When Be$_{3}$ZnSe$_{4}$ (beryllium zinc selenide) (P$\bar{4}$3m) (at 5 GPa) is calculated with optB88-vdW, the lowest optical-branch frequency at the BZ center (negative for an imaginary mode) is 100.7 cm^-1.
We ran DFT-r2SCAN on AgBaNaS$_{4}$Sn (I$\bar{4}$) (at 1 GPa) and found that its unit-cell parameter a is 7.084 angstrom, its c-axis length is 8.040 angstrom, its ρ is 4.240 g/cm3, its mean NN distance is 2.572 angstrom, its minimum first-shell distance around Ba is 3.312 angstrom and its longest Ba–X distance (X = first-shell neighbor) is 3.332 angstrom.
We ran PET-OMat-S (machine-learned potential) on SrCaCu$_{2}$As$_{2}$ (strontium calcium copper arsenide) (P$\bar{3}$m1) and found that its polycrystalline shear modulus in the Voigt-Reuss-Hill approximation is 42.30 GPa, its isotropic Young's modulus in the Voigt–Reuss–Hill (VRH) scheme is 103.2 GPa, its elastic modulus C$_{11}$ is 148.0 GPa, its elastic modulus C$_{12}$ is 38.44 GPa, its elastic modulus C$_{13}$ is 30.06 GPa and its elastic modulus C$_{33}$ is 82.16 GPa.
We ran PET-OMat-S+D3(BJ) (machine-learned potential) on MgVI4 (R-3m) (+2.4% uniaxial strain along [11-20]) (remark: without LO-TO splitting) and found that its highest optical phonon frequency at Γ is 282 cm^-1.
We ran BLYP on Mn4STe3 (R3m) (on the lattice of Zn4STe3) and found that its magnetic moment is 2.25 μ_B/atom.
We ran SevenNet-0 (machine-learned potential) on TaTiVN3 (P-6) and found that its polycrystalline shear modulus in the Voigt-Reuss-Hill approximation is 67.90 GPa, its isotropic Young's modulus in the Voigt–Reuss–Hill (VRH) scheme is 187.6 GPa, its elastic modulus C$_{11}$ is 334.5 GPa, its elastic modulus C$_{12}$ is 223.1 GPa, its elastic modulus C$_{13}$ is 191.1 GPa and its elastic modulus C$_{33}$ is 510.0 GPa.
When LaZnSbN (R3m) (on the lattice of LaZnAsN) is calculated with DFT-HSE06, the calculated band gap is 0.00 eV.
When Ag$_{3}$NbS$_{2}$SeTe (Cm) ((001)-plane biaxial strain: -2%) is calculated with DFT-PBEsol, the mean atomic volume is 26.7 A^3/atom.
We ran N12 on TiMo2Zr6N3 (C2/m) and found that its density of states within about 0.4 eV of the Fermi energy is 0.692 states/eV per atom.
We ran optB86b-vdW on S$_{2}$Se$_{4}$Sn$_{2}$Zr (C2/m) (remark: doubtful: it includes the strain energy of another functional's geometry) and found that its ΔE$_{f}$ is -0.72 eV/atom.
When NbS (niobium sulfide) (I4$_{1}$md) is calculated with HSE03, the density of states within about 0.2 eV of the Fermi energy is 0.499 states/eV per atom and the mean magnitude of the group velocity on the Fermi surface is 4.915 10⁵ m/s.
When luzonite-type Ga$_{3}$InP$_{4}$ (P$\bar{4}$3m) is calculated with DFT-HSE06 (remark: doubtful: it includes the strain energy of another functional's geometry), the excess enthalpy over a mechanical mixture of F$\bar{4}$3m InP and F$\bar{4}$3m GaP is 22.07 meV/atom.